Compound  Theory  Remark  Hole mass (harmonic mean over directions) [m_e]
cubic CsPbF₃  r2SCAN+D3(BJ)  doubtful  0.357